DFT results

substrate-free film of 8 cation planes cut parallel to (100) from a halite-type MgO crystal (Fm-3m), 4 adsorbed H2O per face in a 2×2 cell (35 Å²) / r²SCAN+rVV10 (remark: not checked against measurements) / surface excess stress parallel to the cell edge of length 5.92 Å (positive values indicate tension) 1.35 N/m / τ_⊥ (surface stress normal to the 5.92 Å cell edge, tension positive) 1.35 N/m / magnitude of the shear component of the surface stress along the 5.92 Å axis 0.00 N/m